Computed values

## Ti2FeIn (space group #123)
MS-B86bl results
remark: doubtful: it includes the strain energy of another functional's geometry
energy of formation: -0.25 eV/atom

## Zr2InAl (space group P4/mmm), (110) surface, 6.5 Å film
HSE06 hybrid DFT results
remark: doubtful: it includes the strain energy of another functional's geometry
surface energy: 1.53 J/m2

## α-CuP2O4H4, neutral oxygen vacancy defect (VO) (site 2 of 2), supercell size: 44 atoms, reference: pure elements
r²SCAN+D3(BJ) results
defect formation energy: 3.71 eV

## VMo2NbS8 (space group #8), neutral molybdenum vacancy defect (Va_Mo) (site 2 of 2), supercell size: 24 atoms, reference: pure elements
r²SCAN+D3(BJ) results
remark: doubtful: the cell, or its vacuum, may be too small for this result
defect formation energy: 5.14 eV

## BaSrNi2O6 (space group #187)
PBEsol+U results
mean electron mass: 1.39 m_e

## Ti3WIr2(101) surface (space group #123), 8.8-Å-thick slab
r2SCAN meta-GGA results
density of states within about 0.2 eV of the Fermi level: 0.882 states/eV per atom

## TiZn3, film, in (0001) orientation,, about 8 Å thick, with silver in place of the outermost zinc
HISS results
calculated band gap: 0.00 eV

## In3GaTeSe3 (space group #8), substitutional bismuth impurity at the tellurium site (BiTe) (next to 3 In), 1 out of 6
r²SCAN+D3(BJ)-ATM results
calculated gap between filled and empty levels: 0.000 eV